{"compound": "CuInW₂O₈", "space_group": "P2", "system": "uniaxial strain ε = +1% along [001]", "method": "PBEsol", "remark": "doubtful", "avg. transverse strain ε_T [%]": -0.394}